Formula & Symmetry & Case & Method & Remark & Result \\
\hline
NbMoN$_2$ & Pmma, no. 51 & $\mathrm{v_{N}}$[0] defect (next to 4 Mo and 2 Nb), supercell of 32 atoms & OFR2 & - & density of electronic states g(E) within roughly 0.4 eV on either side of the Fermi level 0.423 states/eV per atom \\
B11 TiAu & P4/nmm, no. 129 & $\mathrm{Ge_{Au}}$ defect, on 1 of 16 sublattice sites & DFT-PBEsol & - & density of electronic states g(E) within roughly 0.4 eV on either side of the Fermi level 0.600 states/eV per atom \\
AlB2-type ZrB$_2$ & - & $\mathrm{Zn_{Zr}}$ defect, on 1 of 8 sublattice sites & DFT (LDA) & - & density of electronic states g(E) within roughly 0.4 eV on either side of the Fermi level 0.132 states/eV per atom \\
Ca$_2$Rh$_3$Al & R-3m, no. 166 & $\mathrm{In_{Al}}$ defect, on 1 of 4 sublattice sites & DFT-PBEsol & - & density of electronic states g(E) within roughly 0.4 eV on either side of the Fermi level 0.705 states/eV per atom \\
TiWMoAl & F-43m, no. 216 & $\mathrm{v_{W}}$[0] defect, supercell of 32 atoms & SCAN & - & density of electronic states g(E) within roughly 0.4 eV on either side of the Fermi level 0.747 states/eV per atom \\
Ba3ZrRu2O9 & P63/mmc & Sn substituting for Ru, 1 in 4 & DFT-PBEsol & - & density of electronic states g(E) within roughly 0.4 eV on either side of the Fermi level 0.436 states/eV per atom \\
Ti$_4$AlSiN$_2$ & P-6m2, no. 187 & $\mathrm{v_{N}}$[0] defect, supercell of 32 atoms & HISS & - & density of electronic states g(E) within roughly 0.4 eV on either side of the Fermi level 0.364 states/eV per atom \\
ZnIn$_4$Ga$_5$ & P1, no. 1 & $\mathrm{Tl_{Ga}}$ defect (site 2 of 5), on 1 of 15 sublattice sites & DFT-HSE06 & - & density of electronic states g(E) within roughly 0.4 eV on either side of the Fermi level 0.351 states/eV per atom \\
Ti$_5$Al$_{11}$ & P4mm, no. 99 & $\mathrm{Ti_{Al}}$[0] defect (site 1 of 7), supercell of 32 atoms & DFT-r2SCAN & - & density of electronic states g(E) within roughly 0.4 eV on either side of the Fermi level 0.496 states/eV per atom \\
Cu10Sn3 & P63/m & - & HISS & - & density of electronic states g(E) within roughly 0.4 eV on either side of the Fermi level 0.165 states/eV per atom \\
TiPd$_2$Zn$_3$ & P4mm, no. 99 & $\mathrm{Ag_{Zn}}$ defect (next to 5 Pd, 1 Ti and 8 Zn), on 1 of 12 sublattice sites & BLYP & - & density of electronic states g(E) within roughly 0.4 eV on either side of the Fermi level 0.573 states/eV per atom; electron spin polarization in an energy window around E$_F$ 4.46 %; net μ$_{spin}$ per cell 2.114 μ_B; max. atomic spin moment m$_s$ 0.430 μ_B \\
PtIn$_5$ & C2/m, no. 12 & - & DFT-HSE06 & - & density of electronic states g(E) within roughly 0.4 eV on either side of the Fermi level 0.199 states/eV per atom \\
ScZr$_5$N$_6$ & C2/m, no. 12 & $\mathrm{O_{N}}$ defect (site 1 of 2), on 1 of 18 sublattice sites & DFT-r2SCAN & - & density of electronic states g(E) within roughly 0.4 eV on either side of the Fermi level 0.306 states/eV per atom \\
NbPtPd$_4$ & Cmmm, no. 65 & $\mathrm{v_{Pt}}$[0] defect, supercell of 36 atoms & DFT-HSE06 & - & density of electronic states g(E) within roughly 0.4 eV on either side of the Fermi level 0.455 states/eV per atom \\
UIr$_2$Ge$_2$ & I4/mmm, no. 139 & - & DFT (LDA) & not the ground state & density of electronic states g(E) within roughly 0.4 eV on either side of the Fermi level 1.611 states/eV per atom; electron spin polarization in an energy window around E$_F$ 63.97 %; max. atomic spin moment m$_s$ 1.880 μ_B \\
U2Ir2Sn & P4/mbm & neutral Sn vacancy, 30-atom cell & DFT-PBEsol & - & density of electronic states g(E) within roughly 0.4 eV on either side of the Fermi level 2.258 states/eV per atom; electron spin polarization in an energy window around E$_F$ 37.13 %; max. atomic spin moment m$_s$ 0.731 μ_B \\
In$_5$N$_2$As$_3$ & Cm, no. 8 & - & r2SCAN+SOC & - & density of electronic states g(E) within roughly 0.4 eV on either side of the Fermi level 0.039 states/eV per atom \\
beta1-Cu$_3$Al & - & - & DFT (LDA) & - & density of electronic states g(E) within roughly 0.4 eV on either side of the Fermi level 0.259 states/eV per atom \\
Y3O & P6322 & neutral C interstitial, 24-atom cell & r2SCAN+D3(BJ) & - & density of electronic states g(E) within roughly 0.4 eV on either side of the Fermi level 1.004 states/eV per atom \\
laitakarite (Bi$_4$Se$_2$S) & - & $\mathrm{Se_{Bi}}$[0] defect (6-fold site), supercell of 28 atoms & rVV10 & - & density of electronic states g(E) within roughly 0.4 eV on either side of the Fermi level 0.258 states/eV per atom \\
Sc6AsP2Sb2Bi & C2/m & - & DFT-PBEsol & - & density of electronic states g(E) within roughly 0.4 eV on either side of the Fermi level 0.312 states/eV per atom; ΔE$_{mix}$ vs. C2/m Sc$_6$As$_3$Sb$_2$Bi and C2/m Sc$_6$P$_3$Sb$_2$Bi 3.877 meV/atom \\
Sc$_3$Au$_4$ & I4/mmm, no. 139 & - & DFT-r2SCAN & doubtful: the average over energy may be far from the value at the Fermi level itself, and can even change the other way & density of electronic states g(E) within roughly 0.4 eV on either side of the Fermi level 0.661 states/eV per atom \\
Ba3FeBi2O9 & P-3m1 & neutral O interstitial, 30-atom cell & MS0 & - & density of electronic states g(E) within roughly 0.4 eV on either side of the Fermi level 0.092 states/eV per atom; electron spin polarization in an energy window around E$_F$ -1.35 %; net μ$_{spin}$ per cell 8.697 μ_B; max. atomic spin moment m$_s$ 3.879 μ_B \\
BaAu$_2$Ga$_2$ & P4/nmm, no. 129 & $\mathrm{v_{Ga}}$[0] defect (5-fold site), supercell of 40 atoms & r2SCAN+SOC & - & density of electronic states g(E) within roughly 0.4 eV on either side of the Fermi level 0.484 states/eV per atom \\
Co$_2$PtNi$_2$Al$_3$ & Cmmm, no. 65 & $\mathrm{v_{Al}}$[0] defect (14-fold site), supercell of 32 atoms & DFT-HSE06 & - & density of electronic states g(E) within roughly 0.4 eV on either side of the Fermi level 0.419 states/eV per atom \\
CrPd$_5$P & P4/mmm, no. 123 & $\mathrm{v_{Cr}}$[0] defect, supercell of 28 atoms & MS-PBEl & - & density of electronic states g(E) within roughly 0.4 eV on either side of the Fermi level 0.551 states/eV per atom; electron spin polarization in an energy window around E$_F$ 49.12 %; net μ$_{spin}$ per cell 9.128 μ_B; max. atomic spin moment m$_s$ 3.214 μ_B \\
UAsTe & P4/nmm, no. 129 & $\mathrm{v_{U}}$[0] defect, supercell of 24 atoms & DFT-PBEsol & - & density of electronic states g(E) within roughly 0.4 eV on either side of the Fermi level 1.929 states/eV per atom; electron spin polarization in an energy window around E$_F$ 79.85 %; net μ$_{spin}$ per cell 13.62 μ_B; max. atomic spin moment m$_s$ 1.886 μ_B \\
Ba$_2$Mn$_2$CoNiP$_4$ & C222, no. 21 & - & DFT (LDA) & - & density of electronic states g(E) within roughly 0.4 eV on either side of the Fermi level 0.536 states/eV per atom; ΔE$_{mix}$ vs. I-4m2 BaMnCoP$_2$ and I-4m2 BaMnNiP$_2$ -6.998 meV/atom \\
Cr3Si-type Nb$_3$Pt & - & - & HISS & - & density of electronic states g(E) within roughly 0.4 eV on either side of the Fermi level 0.823 states/eV per atom \\
Nb$_2$Mn$_3$Al & P6$_3$/mmc, no. 194 & - & DFT-HSE06 & - & density of electronic states g(E) within roughly 0.4 eV on either side of the Fermi level 0.575 states/eV per atom; electron spin polarization in an energy window around E$_F$ 5.96 %; max. atomic spin moment m$_s$ 3.905 μ_B \\
Sc4As3Se & Cmmm & S substituting for Se, 1 in 4 & DFT-HSE06 & - & density of electronic states g(E) within roughly 0.4 eV on either side of the Fermi level 0.209 states/eV per atom \\
W$_9$Sn$_2$Pt$_{16}$ & C2/m, no. 12 & intermediate pair configuration & DFT-PBEsol & - & density of electronic states g(E) within roughly 0.4 eV on either side of the Fermi level 0.624 states/eV per atom; E(pair) − E(isolated defects) 0.100 eV \\